Simulation summary

Crystal & Space group & Case & measured & Method & Remark & Result \\
\hline
SnMgAsP & Cc & - & - & hybrid DFT (HSE06) & - & theoretical bandgap 1.65 eV \\
Hf3PtN & Pnma & temperature: 300 & - & DFT (r2SCAN) & - & τ_4ph⁻¹/τ_tot⁻¹ for heat-carrying modes (r2SCAN-BTE, T = 300 K) 3.4 %; phonon mean free path at 50% cumulative lattice thermal conductivity at room temperature (BTE, r2SCAN) 30.0 nm \\
PrPt & Cmcm & - & - & DFT (r2SCAN) & - & density ρ 11.35 g/cm³; decomposition energy ΔE_d (compound minus competing phases) -89 meV per atom; electronic density of states at the Fermi level N(E_F) 0.64 per eV per atom \\
FeCa3Ge2O8 & Pmc21 & - & - & r2SCAN+U & - & formation enthalpy -2.55 eV atom⁻¹ \\
Mo3V & Fm-3m & - & - & DFT (r2SCAN) & - & r2SCAN resistivity of a square wire of width 8 nm at room temperature, including any spin-orbit correction 14.7 μΩ cm; Drude momentum relaxation time of electrons at room temperature in r2SCAN, with any spin-orbit coupling correction included 17.6 fs; phonon-limited electrical resistivity at 77 K from the Ziman formula 0.45 μΩ cm; r2SCAN plasma energy including any spin-orbit correction 7.54 eV; (1/ρ)(dρ/dT) of the phonon-limited resistivity at room temperature in r2SCAN with any SOC correction 0.394 % per K; maximum-to-minimum directional resistivity ratio from r2SCAN with any spin-orbit coupling correction 1.00 \\
GaHf4C2 & P63/mmc & - & - & anisotropic Eliashberg theory in r2SCAN & - & Tc within anisotropic Migdal-Eliashberg theory at the r2SCAN level 0.2 K \\
Sr6Nb2O11 & P1 & - & - & hybrid DFT (HSE06) & - & mean atomic volume 15.4 Å³ per atom \\
Ti4SiC2 & Cmcm & - & - & r2SCAN, for the best-conducting or the mean polarisation & above a zero of ε1 at 1.43 eV that is too damped to count & energy ħω_pl of the lowest plasma resonance (highest-conductivity or mean polarisation) 20.17 eV \\
DyP & Fm-3m & - & - & r2SCAN+rVV10 & - & shear modulus 68 GPa; elastic modulus (E) 164 GPa \\
In3AsTe6 & P-1 & - & - & r2SCAN+rVV10 & - & formation enthalpy -0.27 eV atom⁻¹ \\
Hf3ScN2(20-21) & P-3m1 & - & - & DFT (r2SCAN) & - & work function 3.80 eV \\
FeVMoO7 & P-1 & - & - & HSE06, on the structure from r2SCAN+U & - & electronic part of the relative permittivity (ε_el) 4.00 \\
ZnHo2 & I4/mmm & - & - & vdW-DF3-opt2 & 4f moments left out & total magnetic moment per atom 0.00 μB/atom \\
Mn2LiP3O10 & P21/m & - & - & r2SCAN+U & - & total magnetic moment per atom 0.00 μB/atom \\
ottemannite Sn2S3(001) & - & - & - & r2SCAN+rVV10 & - & γ_surf 0.22 J m⁻² \\
InTi2C & P63/mmc & - & resistivity 20 μΩ cm (300 K) & phonons alone in r2SCAN, at 300 K & - & electron mean free path λ (300 K) 18.3 nm; resistivity due to electron-phonon scattering at room temperature 11.78 μΩ cm \\
InCu4Mg & F-43m & - & - & DFT (r2SCAN) & - & mean atomic volume 14.2 Å³ per atom \\
half-Heusler MgPtSb & F-43m & - & - & DFT-PBEsol & - & mean atomic volume 20.6 Å³ per atom \\
VSc3O6 & R-3 & - & - & r2SCAN+U with independent particles and r2SCAN+U's gap, where absorption reaches 1 per μm & by direct transitions alone, 0.21 eV above the indirect gap & E(α = 1 μm⁻¹) 1.60 eV \\
IrNiF6 & R-3 & - & - & r2SCAN with the gap of HSE06, with independent particles & - & extinction coefficient k of the film at 248 nm 0.20; index of refraction of the film at 248 nm 1.87 \\
InAuSe2 & R-3m & temperature: 300 & - & DFT (r2SCAN) & - & κ_L along c at room temperature (r2SCAN-BTE) 6.11 W/m-K \\
Pt3La2P & Fmmm & - & - & DFT (r2SCAN) & - & total magnetic moment per atom 0.00 μB/atom \\
Ho5S7 & C2/m & - & - & DFT (r2SCAN) & - & density ρ 6.48 g/cm³; decomposition energy ΔE_d (compound minus competing phases) 5 meV per atom; electronic density of states at the Fermi level N(E_F) 0.11 per eV per atom \\
SnHgAg2Se2S2 & C2 & - & - & hybrid DFT (HSE06) & - & theoretical bandgap 0.73 eV \\